thermal ALD of Al3Ti on Al-terminated Al3Ti(110) from TiCl4, then Al(N(CH3)2)3, then H2, doses: 10 Pa for 2 s then 100 Pa for 10 s then 100 Pa for 10 s, with 5 s purges | a mean-field microkinetic model on optB88-vdW//rev-vdW-DF2 (worse than guessing on published processes) (remark: this model missed its lab check; saturation is unsure, as dense layers rebuild the surface; etching, with solid C favoured; that may be false, as this functional puts deposition too far uphill; the amount may depend on the film's assumed reach) | net Al growth per cycle (400 °C): -11 atoms/nm² | net Ti growth per cycle (400 °C): -3.8 atoms/nm²
Co(acac)2/AlI₃/H₂ thermal ALD process for CoAl on Al/Co-terminated CoAl(110), doses: 10 Pa for 2 s then 100 Pa for 10 s then 100 Pa for 10 s, with 5 s purges, acac: acetylacetonate | a mean-field microkinetic model on r²SCAN+rVV10//rev-vdW-DF2 (worse than guessing on published processes) (remark: this model missed its lab check; the model has no sink for the precursor's carbon, so any that stays limits growth; the precursor may be bound too weakly, as this method favours another spin; the slab's lower magnetic state isn't used; no growth of CoAl, with solid Al2O3 favoured; that may be false, as this functional puts deposition too far uphill) | net Al growth per cycle (100 °C): 0.00 atoms/nm² | net Co growth per cycle (100 °C): 0.00 atoms/nm² | net Al growth per cycle (200 °C): 0.00 atoms/nm² | net Co growth per cycle (200 °C): 0.00 atoms/nm² | net Al growth per cycle (300 °C): 0.00 atoms/nm² | net Co growth per cycle (300 °C): 0.00 atoms/nm²
thermal ALD cycle Ta(CH₃O)₅ → purge → Al(C₂H₅)₃ → purge for Al₃Ta on the Al-terminated (110) surface of Al₃Ta, doses: 10 Pa for 2 s then 100 Pa for 10 s, with 5 s purges | a mean-field microkinetic model on optB88-vdW//rev-vdW-DF2 (worse than guessing on published processes) (remark: this model missed its lab check; the model has no sink for the precursor's carbon, so any that stays limits growth; saturation is unsure, as dense layers rebuild the surface; growth, off the film's composition, with solid Al2O3 favoured; the co-reactant alone keeps depositing its own metal) | net Al growth per cycle (200 °C): 16 atoms/nm² | net Ta growth per cycle (200 °C): 0.61 atoms/nm²
thermal atomic layer deposition of RhAl on the Al/Rh-terminated RhAl(110) surface with Rh(acac)(CO)₂ followed by Al(CH₃)₂Cl and then H₂, doses: 10 Pa for 2 s then 100 Pa for 10 s then 100 Pa for 10 s, with 5 s purges, acac: acetylacetonate | a mean-field microkinetic model on rev-vdW-DF2 (worse than guessing on published processes) (remark: this model missed its lab check; the model has no sink for the precursor's carbon, so any that stays limits growth; saturation is unsure, as dense layers rebuild the surface; self-limited growth, with solid Al2O3 favoured) | net Al growth per cycle (400 °C): 8.1 atoms/nm² | net Rh growth per cycle (400 °C): 7.3 atoms/nm²
IrAl film growth from IrH(PF₃)₄–AlH₃(N(CH₃)₃) thermal ALD cycles on IrAl(110) terminated by both aluminum and iridium, doses: 10 Pa for 2 s then 100 Pa for 10 s, with 5 s purges | a mean-field microkinetic model on r²SCAN+rVV10//rev-vdW-DF2 (worse than guessing on published processes) (remark: this model missed its lab check; growth from the precursor alone may be false; the cycles deposit an excess of the co-reactant's metal, with solid AlN favoured; the co-reactant alone keeps depositing its own metal) | net Al growth per cycle (200 °C): 2.9 atoms/nm² | net Ir growth per cycle (200 °C): 0.00 atoms/nm²
thermal ALD of RuAl on Al-terminated RuAl(100) from Ru(chd)(CO)3, then Al(CH3CH(CH2)CH3)3, doses: 10 Pa for 2 s then 100 Pa for 10 s, with 5 s purges, chd: 1,3-cyclohexadiene | a mean-field microkinetic model on rev-vdW-DF2 (worse than guessing on published processes) (remark: this model missed its lab check; growth from the precursor alone may be false; the model has no sink for the precursor's carbon, so any that stays limits growth; unlimited, CVD-like growth from an endless supply of gas, off the film's composition, with solid C favoured; the co-reactant alone keeps depositing its own metal) | net Al growth per cycle (400 °C): 1.1e+06 atoms/nm² | net Ru growth per cycle (400 °C): 0.16 atoms/nm²
thermal ALD of Al3Sc on Al/Sc-terminated Al3Sc(111) from Sc(N(CH3)2)3, then Al(N(CH3)2)3, then H2, doses: 10 Pa for 2 s then 100 Pa for 10 s then 100 Pa for 10 s, with 5 s purges | a mean-field microkinetic model on r²SCAN+rVV10//rev-vdW-DF2 (worse than guessing on published processes) (remark: this model missed its lab check; growth from the precursor alone may be false; the model has no sink for the precursor's carbon, so any that stays limits growth; saturation is unsure, as dense layers rebuild the surface; no growth of Al3Sc, with solid ScN favoured; that may be false, as this functional puts deposition too far uphill; not yet steady) | net Al growth per cycle (200 °C): 0.011 atoms/nm² | net Sc growth per cycle (200 °C): 0.00 atoms/nm² | net Al growth per cycle (300 °C): 0.042 atoms/nm² | net Sc growth per cycle (300 °C): 0.015 atoms/nm²
Al-terminated TiAl(110) surface (γ phase) exposed in turn to Ti(C₆H₆)₂, Al(CH₃)₃ and H₂ during thermal ALD of TiAl, doses: 10 Pa for 2 s then 100 Pa for 10 s then 100 Pa for 10 s, with 5 s purges | a mean-field microkinetic model on RPBE//rev-vdW-DF2 (worse than guessing on published processes) (remark: this model missed its lab check; the model has no sink for the precursor's carbon, so any that stays limits growth; saturation is unsure, as dense layers rebuild the surface; no growth of TiAl, with solid C favoured; that may be false, as this functional puts deposition too far uphill; not yet steady) | net Al growth per cycle (300 °C): 0.00 atoms/nm² | net Ti growth per cycle (300 °C): 0.00 atoms/nm²
thermal ALD of NiAl on Al/Ni-terminated NiAl(110) from Ni(tmeda)Cl2, then Al(CH3)3, then H2, doses: 10 Pa for 2 s then 100 Pa for 10 s then 100 Pa for 10 s, with 5 s purges, tmeda: tetramethylethylenediamine | a mean-field microkinetic model on r²SCAN+rVV10//rev-vdW-DF2 (worse than guessing on published processes) (remark: this model missed its lab check; the model has no sink for the precursor's carbon, so any that stays limits growth; the precursor may be bound too weakly, as this method favours another spin; no growth of NiAl, with solid AlN favoured; that may be false, as this functional puts deposition too far uphill; not yet steady) | net Al growth per cycle (300 °C): 0.40 atoms/nm² | net Ni growth per cycle (300 °C): 0.027 atoms/nm²
thermal ALD of CuAl2 on Al-terminated θ-CuAl2(001) from Cu(hfac)(vtms), then AlH3(N(CH3)3), doses: 10 Pa for 2 s then 100 Pa for 10 s, with 5 s purges, hfac: hexafluoroacetylacetonate, vtms: vinyltrimethylsilane, SiC5H12 | a mean-field microkinetic model on RPBE//rev-vdW-DF2 (worse than guessing on published processes) (remark: this model missed its lab check; the model has no sink for the precursor's carbon, so any that stays limits growth; some by-products' volatility is assumed; saturation is unsure, as dense layers rebuild the surface; the cycles deposit an excess of the co-reactant's metal, with solid Al2O3 favoured; the co-reactant alone keeps depositing its own metal) | net Al growth per cycle (200 °C): 420000 atoms/nm² | net Cu growth per cycle (200 °C): 0.0050 atoms/nm² | net Al growth per cycle (300 °C): 910000 atoms/nm² | net Cu growth per cycle (300 °C): 0.064 atoms/nm² | net Al growth per cycle (400 °C): 500000 atoms/nm² | net Cu growth per cycle (400 °C): 0.014 atoms/nm²